Crystal, Space group, System, Method, Remark, Result
the reaction NH3* → NH2* + H* on Al/Co-terminated CoAl(110) precovered with 6.6 Al(CH3) per nm², -, 0.91 nm² cell, RPBE//rev-vdW-DF2, "the layer rearranges into a higher form than its reference, and a lower one may exist", "activation barrier for the back reaction starting from separately adsorbed products 1.11 eV; transition-state level on the energy profile, with the gas-phase reactant as zero 1.69 eV; change in transition-state energy from the clean surface, with both energies relative to the gas 1.11 eV"
gaseous Zn(dmp)2, -, name: bis(3-dimethylaminopropyl)zinc, G0W0@ωB97X-D3(BJ)//ωB97X-D3(BJ), not checked against measurements, "BE of occupied level 2 (levels counted from the highest, degeneracies grouped) 7.9 eV; BE of occupied level 3 (levels counted from the highest, degeneracies grouped) 9.1 eV; BE of occupied level 4 (levels counted from the highest, degeneracies grouped) 10.5 eV; BE of occupied level 5 (levels counted from the highest, degeneracies grouped) 11.2 eV; BE of occupied level 6 (levels counted from the highest, degeneracies grouped) 11.4 eV; BE of occupied level 7 (levels counted from the highest, degeneracies grouped) 12.5 eV"
baddeleyite-type HfO2, -, "(Ba_{Hf} + Li_{i}) complex, charge 0, spin 1/2, about C1 symmetry, nucleus: O with 1 O at 2.06 Å and 3 Hf at 2.13 to 2.30 Å, with the most spin", DD-PBE0 on HSE06 geometries, this charge is never the stable one, ¹⁷O isotropic hyperfine coupling constant -74.6 MHz; A_dip(¹⁷O) (A∥ = A_iso + 2A_dip) -97.7 MHz; CQ(¹⁷O) -8.70 MHz; net unpaired spin inside the atomic Voronoi polyhedron 0.593 electrons
gas-phase ion-pair formation e⁻ + MgPh2 → MgPh⁺ + Ph⁻ + e⁻, -, -, ωB97M-V//ωB97X-D3(BJ), not checked against measurements, thermochemical threshold at 0 K 8.55 eV
α-Al2O3, R-3c, "(Ca_{Al} + Cl_{O}) complex, charge state 0", r²SCAN, -, mean Bader charge per atom for 2 O atoms lying 2.2 Å from the defect center -1.62 e; mean Bader charge per atom for 2 O atoms lying 2.3 Å from the defect center -1.63 e; net atomic charge from Bader analysis for one Al atom 2.4 Å from the center of the defect 2.49 e; net atomic charge from Bader analysis for one Al atom 2.5 Å from the center of the defect 2.50 e; net atomic charge from Bader analysis for one O atom 2.7 Å from the center of the defect -1.67 e; net atomic charge from Bader analysis for one Al atom 3.1 Å from the center of the defect 2.49 e
wurtzite AlN, P63mc, "Ge on Al's site next to a vacancy of Al, charge 0, spin 1, about C1 symmetry, nucleus: Al with 4 N at 1.87 to 1.92 Å, 4.59 Å from the atom with the most spin", r²SCAN on HSE06 geometries, the isotropic part lacks core polarization, isotropic component of the aluminum-27 hyperfine interaction -13.5 MHz; ²⁷Al anisotropic hyperfine constant b (A∥ = a + 2b) 0.33 MHz
gas-phase dissociation InMe(SMe)⁺ → InMe + SMe⁺ (rearranged), -, -, ωB97M-V//ωB97X-D3(BJ), not checked against measurements, dissociation energy at 0 K 3.09 eV
bare TiO2 anatase (101) surface, -, "surface Ti atom (bonded to 5 O, and to N of the adsorbate; 0.8 Å below the adsorbate-free surface's top heavy atom) beside intact adsorbed NF3, adsorbed at a surface density of 0.86 × 10¹⁴ per cm²", r²SCAN on r²SCAN+rVV10 geometries, "at best metastable, as a reacted form is lower", "Q_Bader of Ti (ground state) 2.27 e; final-state partial charge on Ti from Bader analysis, including the charge of the core hole 2.07 e"
the reaction Ni(dmap)2* → Ni(dmap)* + dmap* on Ni/Si-terminated NiSi(111) precovered with 5.2 Cl per nm², -, "1.54 nm² cell, dmap: 1-dimethylamino-2-propoxide", r²SCAN+rVV10//rev-vdW-DF2, "the same calculation in rev-vdW-DF2 missed its lab check on clean surfaces' barriers; the layer rearranges into a higher form than its reference, and a lower one may exist; the search may have missed a lower arrangement of the layer; a lower path may have been missed", "Ea from the adsorbed reactant 0.49 eV; transition-state level on the energy profile, with the gas-phase reactant as zero -2.43 eV"
single Si adatom on the Mg(0001) surface, -, -, transition-state theory on r²SCAN+rVV10, "this method missed its lab check on barriers; the prefactor is assumed, and may be tenfold off", "kex per path, adatom ↔ surface atom (T = 25 °C) 3e+07 s⁻¹; kex per path, adatom ↔ surface atom (T = 100 °C) 3.3e+08 s⁻¹; kex per path, adatom ↔ surface atom (T = 250 °C) 5.3e+09 s⁻¹; kex per path, adatom ↔ surface atom (T = 400 °C) 2.5e+10 s⁻¹"
Ru(PF3)5 on Ru(0001) with 1.9 preadsorbed PF3 per nm², -, cell cross-section 1.59 nm^2, RPBE//rev-vdW-DF2, the same calculation in rev-vdW-DF2 missed its lab check on clean surfaces, ΔE_ads (negative for stable adsorption) 0.46 eV; coverage-induced change in adsorption energy from the clean surface (positive if weaker) 0.05 eV
monoclinic As2Se3, P21/c, "Li_{As} defect, site 4e (3 × Se, mean bond length 2.42 Å)", DD-RSH-CAM, -, "shortest Li–Se separation, defect charge +2 2.58 Å; displacement of Li from the lattice site in charge state +2 1.96 Å; shortest Li–Se separation, defect charge 0 2.59 Å; displacement of Li from the lattice site in charge state 0 1.09 Å; shortest Li–Se separation, defect charge -2 2.49 Å; displacement of Li from the lattice site in charge state -2 0.25 Å"